{"formula": "low-density a-InGaZnO4 (ρ = 4.75 g/cm³)", "case": "O atom (bonded to 2 In and 1 Ga; 3.92 Å from the defect) at an O vacancy (charge +2; the missing O was bonded to 1 In, 1 Ga and 1 Zn; nearest metals Ga at 2.1 Å, In at 2.5 Å, Zn at 2.5 Å, In at 3.3 Å and Ga at 3.4 Å)", "xc": "r²SCAN", "remark": "not checked against measurements; a learned potential made the glass; without the cell's charged background, about 0.2 eV higher per unit of positive charge; with the core hole its sign may differ", "initial-state contribution to the O 1s binding energy shift from the average over O atoms in the defect-free film [eV]": -0.12, "initial-state O 1s core-level binding energy shift relative to the same atom in the defect-free structure [eV]": 0.12}
{"formula": "amorphous In-Ga-Zn-O (In:Ga:Zn = 1:2:1)", "case": "O atom (bonded to 1 In, 1 Ga and 1 Zn; 3.33 Å from the defect) at an O vacancy (charge 0; the missing O was bonded to 1 In, 2 Ga and 1 Zn; nearest metals Ga at 1.6 Å, In at 1.7 Å, Ga at 2.1 Å, Zn at 2.5 Å and Zn at 3.6 Å)", "xc": "r²SCAN", "remark": "not checked against measurements; a learned potential made the glass; with the core hole its sign may differ", "initial-state contribution to the O 1s binding energy shift from the average over O atoms in the defect-free film [eV]": -0.18, "initial-state O 1s core-level binding energy shift relative to the same atom in the defect-free structure [eV]": 0.04}
{"formula": "indium zinc oxide (amorphous, 1 In per 5 Zn)", "case": "O atom (of a hydroxyl; neighbours Zn at 1.99 Å (which has 4 O), Zn at 2.04 Å (4 O), Zn at 2.10 Å (5 O); H at 0.966 Å; 0.97 Å from the defect) at interstitial H (charge +1; as a hydroxyl; nearest metals Zn at 2.3 Å, Zn at 2.4 Å, Zn at 2.4 Å, Zn at 2.5 Å and Zn at 2.9 Å)", "xc": "r²SCAN", "remark": "not checked against measurements; a learned potential made the glass; includes a lasting rearrangement of the glass; without the cell's charged background, about 0.2 eV higher per unit of positive charge; with the core hole its sign may differ", "initial-state contribution to the O 1s binding energy shift from the average over O atoms in the defect-free film [eV]": 0.78, "initial-state O 1s core-level binding energy shift relative to the same atom in the defect-free structure [eV]": 1.00}
{"formula": "indium zinc oxide (amorphous, 5 In per 1 Zn)", "case": "O atom (bonded to 2 In and 1 Zn; 2.75 Å from the defect) at an O vacancy holding two H (charge 0; as two H on metals; the missing O was bonded to 4 In and 1 Zn; nearest metals Zn at 1.7 Å, In at 2.4 Å, In at 2.6 Å, In at 2.7 Å and In at 2.7 Å)", "xc": "r²SCAN", "remark": "not checked against measurements; a learned potential made the glass; with the core hole its sign may differ", "initial-state contribution to the O 1s binding energy shift from the average over O atoms in the defect-free film [eV]": 0.03, "initial-state O 1s core-level binding energy shift relative to the same atom in the defect-free structure [eV]": 0.11}
{"formula": "amorphous In-Ga-Zn-O (In:Ga:Zn = 2:3:1)", "case": "O atom (bonded to 1 In and 2 Ga; to 3 Ga without the defect; 2.52 Å from the defect) at interstitial H (charge -1; as H on metal; nearest metals Ga at 1.5 Å, Ga at 1.9 Å, Ga at 3.1 Å, Ga at 3.6 Å and In at 3.8 Å)", "xc": "r²SCAN", "remark": "not checked against measurements; a learned potential made the glass; usually not the lowest form at this charge; includes a lasting rearrangement of the glass; without the cell's charged background, about 0.2 eV higher per unit of positive charge; with the core hole its sign may differ", "initial-state contribution to the O 1s binding energy shift from the average over O atoms in the defect-free film [eV]": 0.07, "initial-state O 1s core-level binding energy shift relative to the same atom in the defect-free structure [eV]": -0.14}
{"formula": "glassy Ga2O3", "case": "O atom (bonded to 3 Ga; 2.28 Å from the defect) at an O vacancy holding one H (charge -1; as H on metal; the missing O was bonded to 3 Ga; nearest metals Ga at 1.7 Å, Ga at 1.8 Å, Ga at 2.5 Å, Ga at 3.0 Å and Ga at 3.7 Å)", "xc": "r²SCAN", "remark": "not checked against measurements; a learned potential made the glass; metals trap two of the electrons, and in HSE06 such forms are almost never as stable as charge +1; without the cell's charged background, about 0.2 eV higher per unit of positive charge; with the core hole its sign may differ", "initial-state contribution to the O 1s binding energy shift from the average over O atoms in the defect-free film [eV]": -0.23, "initial-state O 1s core-level binding energy shift relative to the same atom in the defect-free structure [eV]": -0.10}
{"formula": "amorphous In-Ga-Zn-O (In:Ga:Zn = 2:1:1)", "case": "O atom (bonded to 2 In and 2 Zn; 3.43 Å from the defect) at an O vacancy (charge 0; the missing O was bonded to 2 Ga and 1 Zn; nearest metals Zn at 1.5 Å, Ga at 1.6 Å, Ga at 2.3 Å, Ga at 2.5 Å and Ga at 3.4 Å)", "xc": "r²SCAN", "remark": "not checked against measurements; a learned potential made the glass; with the core hole its sign may differ", "initial-state contribution to the O 1s binding energy shift from the average over O atoms in the defect-free film [eV]": 0.10, "initial-state O 1s core-level binding energy shift relative to the same atom in the defect-free structure [eV]": -0.12}
{"formula": "amorphous In-Ga-Zn-O (In:Ga:Zn = 2:1:2)", "case": "O atom (of a hydroxyl; neighbours Ga at 1.93 Å (which has 5 O), Zn at 2.12 Å (5 O), In at 2.27 Å (5 O); H at 1.017 Å; 1.02 Å from the defect) at an O vacancy holding two H (charge +2; as one H on metal and a hydroxyl; the missing O was bonded to 2 In, 1 Ga and 1 Zn; nearest metals Zn at 1.9 Å, In at 2.2 Å, Ga at 2.4 Å, In at 2.6 Å and Zn at 3.2 Å)", "xc": "r²SCAN", "remark": "not checked against measurements; a learned potential made the glass; without the cell's charged background, about 0.2 eV higher per unit of positive charge; with the core hole its sign may differ", "initial-state contribution to the O 1s binding energy shift from the average over O atoms in the defect-free film [eV]": 1.22, "initial-state O 1s core-level binding energy shift relative to the same atom in the defect-free structure [eV]": 1.55}
{"formula": "glassy In2O3", "case": "O atom (bonded to 4 In; to 3 In without the defect; 3.45 Å from the defect) at interstitial H (charge -1; as a hydroxyl; nearest metals In at 2.6 Å, In at 2.7 Å, In at 2.7 Å, In at 3.2 Å and In at 3.2 Å)", "xc": "r²SCAN", "remark": "not checked against measurements; a learned potential made the glass; it may ionize in a larger cell; metals trap two of the electrons, and in HSE06 such forms are almost never as stable as charge +1; includes a lasting rearrangement of the glass; without the cell's charged background, about 0.2 eV higher per unit of positive charge; with the core hole its sign may differ", "initial-state contribution to the O 1s binding energy shift from the average over O atoms in the defect-free film [eV]": -0.20, "initial-state O 1s core-level binding energy shift relative to the same atom in the defect-free structure [eV]": 0.40}
{"formula": "amorphous In-Ga-Zn-O (In:Ga:Zn = 1:4:1)", "case": "O atom (bonded to 3 Ga; 3.79 Å from the defect) (the highest in shift of 3 such) at interstitial H (charge -1; as a hydroxyl; nearest metals Ga at 2.4 Å, In at 2.4 Å, Ga at 2.6 Å, Ga at 2.7 Å and Ga at 3.3 Å)", "xc": "r²SCAN", "remark": "not checked against measurements; a learned potential made the glass; metals trap two of the electrons, and in HSE06 such forms are almost never as stable as charge +1; includes a lasting rearrangement of the glass; without the cell's charged background, about 0.2 eV higher per unit of positive charge; with the core hole its sign may differ", "initial-state contribution to the O 1s binding energy shift from the average over O atoms in the defect-free film [eV]": 0.35, "initial-state O 1s core-level binding energy shift relative to the same atom in the defect-free structure [eV]": 0.20}